Compound & Symmetry & Case & Method & Remark & Result & lab value \\
\hline
cubic Pd$_{3}$In & Pm$\bar{3}$m, no. 221 & point defect $\mathrm{Rh_{Pd}}$, 1/24 substitution & r2SCAN meta-GGA & - & substitution energy 0.73 eV & - \\
Ti5Ni3 & P4/mmm & (110) surface, 6.3 Å film & r²SCAN+rVV10 & - & density of states within about 0.2 eV of the Fermi level 1.351 states/eV per atom & - \\
BaSi2 & P4332 & (001) surface, 5.0 Å film & DFT (PBEsol) & - & theoretical band gap 0.00 eV & bulk BaSi2 (phase not stated): band gap 1.3 eV (approximate value) \\
Co2Ni3 & I4/mmm & - & DFT (PBEsol) & without LO-TO splitting & highest zone-center phonon frequency 294 cm⁻¹ & - \\
Mn2CoAl2B2 & Cmmm & (100) surface, 4.3 Å film & HSE12s & - & theoretical band gap 0.00 eV & - \\
hexagonal VNiGa & P6$_{3}$/mmc, no. 194 & - & r2SCAN meta-GGA & - & formation energy -0.29 eV per atom & - \\
Be3Mn4Si3O12Se & P-43n & - & LAK & not the ground state; doubtful: it includes the strain energy of another functional's geometry & formation energy -2.68 eV per atom & - \\
hexagonal dipotassium ditelluride & P6$_{3}$/mmc, no. 194 & (11$\bar{2}$0) facet, d$_{slab}$ = 5.6 Å & DFT-LDA & - & electron affinity 2.48 eV & - \\
monoclinic Mg$_{2}$Ir$_{3}$Zn$_{6}$ & C2/m, no. 12 & (001) facet, d$_{slab}$ = 9.5 Å & DFT (PBEsol) & - & density of states within about 0.2 eV of the Fermi level 0.381 states/eV per atom & - \\
orthorhombic Zr$_{2}$Ti$_{3}$NbN$_{6}$ & Pmm2, no. 25 & - & r2SCAN meta-GGA & - & density of states within about 0.4 eV of the Fermi level 0.416 states/eV per atom & - \\
monoclinic YTa$_{3}$N$_{6}$ & P2$_{1}$/m, no. 11 & point defect $\mathrm{P_{N}}$ (site 1 of 6), 2.78% P doping & HSE06 hybrid DFT & - & theoretical widest gap near the Fermi level 1.206 eV; theoretical gap between filled and empty levels 1.206 eV & - \\
cubic perovskite SrFeO3 & Pm-3m & - & r²SCAN-L & - & density of states within about 0.4 eV of the Fermi level 0.242 states/eV per atom; spin polarisation near the Fermi level -33.74 %; largest spin moment on one atom 2.863 μB & ordered moment 2.7 μB (perovskite, for Fe, 77 K, helical spin structure) \\
orthorhombic Ti$_{2}$CrCN$_{2}$ & Immm, no. 71 & (010) facet, d$_{slab}$ = 8.3 Å & optB88-vdW & - & density of states within about 0.2 eV of the Fermi level 0.368 states/eV per atom; spin polarisation near the Fermi level 27.25 %; largest spin moment on one atom 2.545 μB & - \\
tetragonal Pb$_{4}$CdS$_{5}$ & I4, no. 79 & (110) facet, d$_{slab}$ = 12.9 Å & HISS & - & theoretical band gap 2.25 eV & - \\
Ba2PdGa2 & C2/m & - & TM & - & density of states within about 0.2 eV of the Fermi level 0.760 states/eV per atom & - \\
trigonal TaMo$_{3}$S$_{7}$Te & P3m1, no. 156 & - & optB88-vdW & - & density of states within about 0.4 eV of the Fermi level 0.232 states/eV per atom & - \\